Calculated properties

According to DFT-LDA, Ta7Ir in Pm-3 has a density of states within about 0.2 eV of the Fermi level of 0.844 states/eV per atom.

At the r2SCAN meta-GGA level, RuAl2 in Cmcm shows a density of states within about 0.2 eV of the Fermi level of 0.326 states/eV per atom, a shear modulus (Hill average) of 101.6 GPa, a Young's modulus (Hill average) of 256.8 GPa, an energy relative to the I4/mmm structure of 65.31 meV/atom, a Poisson's ratio (Hill average) of 0.264 and a longitudinal speed of sound in a polycrystal of 7.120 km/s.